[HSE06] YRhBi2 (I4/mmm, tetragonal): computed band gap = 0.00 eV
[HSE06] Ba2Sr3Sn4 (P21/c): computed band gap = 0.00 eV